Simulation summary

crystal & case & functional & remark & initial-state part of the S 2p3/2 shift (relative to S bonded to H and C in gaseous PhSH, after adding the adsorbate-free surface's work function) [eV] \\
\hline
H/Ru(0001) (1 ML, fcc hollow) & S atom (in a molecule with no bond to the surface; bonded to H and C) of intact adsorbed PhSH, coverage = 0.99/nm2 & r2SCAN ΔSCF on r2SCAN+rVV10 geometries & not checked against measurements & 0.77 \\